Relaxed structures from a DFT study of GaSb (F-43m); in shear on (110) along [001]

They can include metastable forms, forms that only their symmetry keeps from distorting, and reference structures, such as a clean host or a free molecule. Many lattices were held, and may come from another functional.

The crystal (GaSb), relaxed in r2SCAN with its shear strain held at 1.4% and its other strains free:
{"group": "Cm", "cell": {"a": 7.464, "b": 4.338, "c": 4.339, "beta": 124.74}, "sites": [["Ga", "2a", 0, 0, 0.9986], ["Sb", "2a", 0.25, 0.5, 0.2514]]}

The crystal (GaSb), relaxed in r2SCAN with its shear strain held at 3.5% and its other strains free:
{"group": "Cm", "cell": {"a": 7.39, "b": 4.34, "c": 4.342, "beta": 123.96}, "sites": [["Ga", "2a", 0.0001, 0, 0.9967], ["Sb", "2a", 0.2499, 0.5, 0.2533]]}

The crystal (GaSb), relaxed in r2SCAN with its shear strain held at 7% and its other strains free:
{"group": "Cm", "cell": {"a": 7.263, "b": 4.347, "c": 4.352, "beta": 122.7}, "sites": [["Ga", "2a", 0.0005, 0, 0.9937], ["Sb", "2a", 0.2495, 0.5, 0.2563]]}

The crystal (GaSb), relaxed in r2SCAN with its shear strain held at 10.5% and its other strains free:
{"group": "Cm", "cell": {"a": 7.135, "b": 4.359, "c": 4.367, "beta": 121.51}, "sites": [["Ga", "2a", 0.0012, 0, 0.9911], ["Sb", "2a", 0.2488, 0.5, 0.2589]]}

The crystal (GaSb), relaxed in r2SCAN with its shear strain held at 14% and its other strains free:
{"group": "Cm", "cell": {"a": 7.006, "b": 4.374, "c": 4.391, "beta": 120.42}, "sites": [["Ga", "2a", 0.002, 0, 0.9883], ["Sb", "2a", 0.248, 0.5, 0.2617]]}

The crystal (GaSb), relaxed in r2SCAN with its shear strain held at 17.5% and its other strains free:
{"group": "Cm", "cell": {"a": 6.872, "b": 4.4, "c": 4.419, "beta": 119.41}, "sites": [["Ga", "2a", 0.0034, 0, 0.986], ["Sb", "2a", 0.2466, 0.5, 0.264]]}

The crystal (GaSb), relaxed in r2SCAN with its shear strain held at 21% and its other strains free:
{"group": "Cm", "cell": {"a": 6.736, "b": 4.427, "c": 4.464, "beta": 118.67}, "sites": [["Ga", "2a", 0.0048, 0, 0.9841], ["Sb", "2a", 0.2452, 0.5, 0.2659]]}

The crystal (GaSb), relaxed in r2SCAN with its shear strain held at 24.5% and its other strains free:
{"group": "Cm", "cell": {"a": 6.603, "b": 4.456, "c": 4.527, "beta": 118.21}, "sites": [["Ga", "2a", 0.0058, 0, 0.9823], ["Sb", "2a", 0.2442, 0.5, 0.2677]]}

The crystal (GaSb), relaxed in r2SCAN with its shear strain held at 28% and its other strains free:
{"group": "Cm", "cell": {"a": 6.463, "b": 4.494, "c": 4.601, "beta": 118.06}, "sites": [["Ga", "2a", 0.0075, 0, 0.9808], ["Sb", "2a", 0.2425, 0.5, 0.2692]]}

The crystal (GaSb), relaxed in r2SCAN with its shear strain held at 31.5% and its other strains free:
{"group": "Cm", "cell": {"a": 6.336, "b": 4.507, "c": 4.743, "beta": 119.04}, "sites": [["Ga", "2a", 0.0062, 0, 0.9784], ["Sb", "2a", 0.2438, 0.5, 0.2716]]}

The crystal (GaSb), relaxed in r2SCAN with its shear strain held at 29.47% and its other strains free:
{"group": "Cm", "cell": {"a": 6.411, "b": 4.498, "c": 4.658, "beta": 118.38}, "sites": [["Ga", "2a", 0.0071, 0, 0.98], ["Sb", "2a", 0.2429, 0.5, 0.27]]}

The crystal (GaSb), relaxed in PBEsol with its shear strain held at 1.4% and its other strains free:
{"group": "Cm", "cell": {"a": 7.437, "b": 4.322, "c": 4.323, "beta": 124.73}, "sites": [["Ga", "2a", 0, 0, 0.9986], ["Sb", "2a", 0.25, 0.5, 0.2514]]}

The crystal (GaSb), relaxed in PBEsol with its shear strain held at 3.5% and its other strains free:
{"group": "Cm", "cell": {"a": 7.362, "b": 4.324, "c": 4.325, "beta": 123.95}, "sites": [["Ga", "2a", 0.0001, 0, 0.9965], ["Sb", "2a", 0.2499, 0.5, 0.2535]]}

The crystal (GaSb), relaxed in PBEsol with its shear strain held at 7% and its other strains free:
{"group": "Cm", "cell": {"a": 7.234, "b": 4.333, "c": 4.333, "beta": 122.69}, "sites": [["Ga", "2a", 0.0006, 0, 0.9932], ["Sb", "2a", 0.2494, 0.5, 0.2568]]}

The crystal (GaSb), relaxed in PBEsol with its shear strain held at 10.5% and its other strains free:
{"group": "Cm", "cell": {"a": 7.104, "b": 4.345, "c": 4.346, "beta": 121.48}, "sites": [["Ga", "2a", 0.0013, 0, 0.9901], ["Sb", "2a", 0.2487, 0.5, 0.2599]]}

The crystal (GaSb), relaxed in PBEsol with its shear strain held at 14% and its other strains free:
{"group": "Cm", "cell": {"a": 6.969, "b": 4.366, "c": 4.366, "beta": 120.39}, "sites": [["Ga", "2a", 0.0024, 0, 0.9871], ["Sb", "2a", 0.2476, 0.5, 0.2629]]}

The crystal (GaSb), relaxed in PBEsol with its shear strain held at 17.5% and its other strains free:
{"group": "Cm", "cell": {"a": 6.828, "b": 4.39, "c": 4.394, "beta": 119.43}, "sites": [["Ga", "2a", 0.0037, 0, 0.9844], ["Sb", "2a", 0.2463, 0.5, 0.2656]]}

The crystal (GaSb), relaxed in PBEsol with its shear strain held at 21% and its other strains free:
{"group": "Cm", "cell": {"a": 6.685, "b": 4.419, "c": 4.436, "beta": 118.71}, "sites": [["Ga", "2a", 0.0051, 0, 0.9819], ["Sb", "2a", 0.2449, 0.5, 0.2681]]}

The crystal (GaSb), relaxed in PBEsol with its shear strain held at 24.5% and its other strains free:
{"group": "Cm", "cell": {"a": 6.534, "b": 4.451, "c": 4.483, "beta": 118.14}, "sites": [["Ga", "2a", 0.0068, 0, 0.979], ["Sb", "2a", 0.2432, 0.5, 0.271]]}

The crystal (GaSb), relaxed in PBEsol with its shear strain held at 28% and its other strains free:
{"group": "Cm", "cell": {"a": 6.386, "b": 4.477, "c": 4.542, "beta": 117.83}, "sites": [["Ga", "2a", 0.0083, 0, 0.9756], ["Sb", "2a", 0.2417, 0.5, 0.2744]]}

The crystal (GaSb), relaxed in PBEsol with its shear strain held at 29.75% and its other strains free:
{"group": "Cm", "cell": {"a": 6.291, "b": 4.499, "c": 4.58, "beta": 118.02}, "sites": [["Ga", "2a", 0.0087, 0, 0.9728], ["Sb", "2a", 0.2413, 0.5, 0.2772]]}

The crystal (GaSb), relaxed in PBEsol with its shear strain held at 26.81% and its other strains free:
{"group": "Cm", "cell": {"a": 6.439, "b": 4.461, "c": 4.522, "beta": 117.9}, "sites": [["Ga", "2a", 0.0074, 0, 0.9764], ["Sb", "2a", 0.2426, 0.5, 0.2736]]}

The crystal (GaSb), relaxed in RPBE with its shear strain held at 1.4% and its other strains free:
{"group": "Cm", "cell": {"a": 7.646, "b": 4.445, "c": 4.446, "beta": 124.75}, "sites": [["Ga", "2a", 0, 0, 0.9987], ["Sb", "2a", 0.25, 0.5, 0.2513]]}

The crystal (GaSb), relaxed in RPBE with its shear strain held at 3.5% and its other strains free:
{"group": "Cm", "cell": {"a": 7.568, "b": 4.447, "c": 4.447, "beta": 123.95}, "sites": [["Ga", "2a", 0.0002, 0, 0.997], ["Sb", "2a", 0.2498, 0.5, 0.253]]}

The crystal (GaSb), relaxed in RPBE with its shear strain held at 7% and its other strains free:
{"group": "Cm", "cell": {"a": 7.44, "b": 4.454, "c": 4.458, "beta": 122.7}, "sites": [["Ga", "2a", 0.0006, 0, 0.9942], ["Sb", "2a", 0.2494, 0.5, 0.2558]]}

The crystal (GaSb), relaxed in RPBE with its shear strain held at 10.5% and its other strains free:
{"group": "Cm", "cell": {"a": 7.31, "b": 4.467, "c": 4.475, "beta": 121.52}, "sites": [["Ga", "2a", 0.0013, 0, 0.9916], ["Sb", "2a", 0.2487, 0.5, 0.2584]]}

The crystal (GaSb), relaxed in RPBE with its shear strain held at 14% and its other strains free:
{"group": "Cm", "cell": {"a": 7.177, "b": 4.486, "c": 4.499, "beta": 120.43}, "sites": [["Ga", "2a", 0.0023, 0, 0.9893], ["Sb", "2a", 0.2477, 0.5, 0.2607]]}

The crystal (GaSb), relaxed in RPBE with its shear strain held at 17.5% and its other strains free:
{"group": "Cm", "cell": {"a": 7.041, "b": 4.509, "c": 4.535, "beta": 119.51}, "sites": [["Ga", "2a", 0.0035, 0, 0.9871], ["Sb", "2a", 0.2465, 0.5, 0.2629]]}

The crystal (GaSb), relaxed in RPBE with its shear strain held at 21% and its other strains free:
{"group": "Cm", "cell": {"a": 6.906, "b": 4.537, "c": 4.586, "beta": 118.82}, "sites": [["Ga", "2a", 0.0047, 0, 0.9853], ["Sb", "2a", 0.2453, 0.5, 0.2647]]}

The crystal (GaSb), relaxed in RPBE with its shear strain held at 24.5% and its other strains free:
{"group": "Cm", "cell": {"a": 6.767, "b": 4.57, "c": 4.65, "beta": 118.38}, "sites": [["Ga", "2a", 0.0062, 0, 0.9836], ["Sb", "2a", 0.2438, 0.5, 0.2664]]}

The crystal (GaSb), relaxed in RPBE with its shear strain held at 31.5% and its other strains free:
{"group": "Cm", "cell": {"a": 6.47, "b": 4.639, "c": 4.869, "beta": 119.41}, "sites": [["Ga", "2a", 0.0064, 0, 0.9785], ["Sb", "2a", 0.2436, 0.5, 0.2715]]}

The crystal (GaSb), relaxed in RPBE with its shear strain held at 28% and its other strains free:
{"group": "Cm", "cell": {"a": 6.628, "b": 4.6, "c": 4.753, "beta": 118.63}, "sites": [["Ga", "2a", 0.0066, 0, 0.9817], ["Sb", "2a", 0.2434, 0.5, 0.2683]]}
